DFT results

crystal	symmetry	functional	result
strontium manganese oxide Sr4Mn2O7	P21/c	r²SCAN+U	elastic stiffness C44 73.1 GPa; elastic stiffness C55 62.1 GPa; elastic stiffness C66 66.4 GPa; elastic stiffness C15 6.3 GPa; elastic stiffness C25 0.8 GPa; elastic stiffness C35 9.8 GPa
GaInZnTe2S2	C2	r²SCAN+rVV10	elastic stiffness C46 0.9 GPa
intermetallic BaCa2LaRh	P4/mmm	r2SCAN meta-GGA	elastic stiffness C11 41.2 GPa; elastic stiffness C12 8.8 GPa; elastic stiffness C13 20.9 GPa; elastic stiffness C33 71.8 GPa; elastic stiffness C44 16.8 GPa; elastic stiffness C66 9.0 GPa
intermetallic CaTi2Ir2	I4/mmm	r2SCAN meta-GGA	elastic stiffness C11 160 GPa; elastic stiffness C12 132 GPa; elastic stiffness C13 109 GPa; elastic stiffness C33 215 GPa; elastic stiffness C44 36.4 GPa; elastic stiffness C66 53.4 GPa
intermetallic Sr8RhAu2	C2/m	r2SCAN meta-GGA	elastic stiffness C44 7.7 GPa; elastic stiffness C55 14.1 GPa; elastic stiffness C66 11.4 GPa; elastic stiffness C15 -3.2 GPa; elastic stiffness C25 1.4 GPa; elastic stiffness C35 1.1 GPa
Eu2C3O9	C2	r2SCAN meta-GGA	elastic stiffness C11 83.1 GPa; elastic stiffness C12 16.9 GPa; elastic stiffness C13 55.9 GPa; elastic stiffness C22 118 GPa; elastic stiffness C23 22.8 GPa; elastic stiffness C33 99.6 GPa
tin antimonide SnSb	I4mm	r²SCAN+rVV10	elastic stiffness C11 119 GPa; elastic stiffness C12 51.2 GPa; elastic stiffness C13 19.3 GPa; elastic stiffness C33 64.2 GPa; elastic stiffness C44 16.0 GPa; elastic stiffness C66 57.7 GPa
intermetallic Sc3Ni3Zn	Cmcm	r2SCAN meta-GGA	elastic stiffness C44 50.2 GPa; elastic stiffness C55 38.3 GPa; elastic stiffness C66 40.5 GPa
intermetallic Ca2Au3Zn6	P-62m	r2SCAN meta-GGA	elastic stiffness C11 97.1 GPa; elastic stiffness C12 58.4 GPa; elastic stiffness C13 58.3 GPa; elastic stiffness C33 83.4 GPa; elastic stiffness C44 22.4 GPa
potassium sodium tungsten oxide K3NaW2O8	C2/c	r2SCAN meta-GGA	elastic stiffness C46 -3.8 GPa
barium lanthanum manganese selenide BaLa2MnSe5	I4/mcm	r²SCAN+rVV10	elastic stiffness C11 85.9 GPa; elastic stiffness C12 38.8 GPa; elastic stiffness C13 34.2 GPa; elastic stiffness C33 90.1 GPa; elastic stiffness C44 25.4 GPa; elastic stiffness C66 32.5 GPa
BaAu2GeSe2S2	C2	r²SCAN+rVV10	elastic stiffness C44 12.0 GPa; elastic stiffness C55 21.9 GPa; elastic stiffness C66 12.0 GPa; elastic stiffness C15 -8.0 GPa; elastic stiffness C25 -4.8 GPa; elastic stiffness C35 -10.6 GPa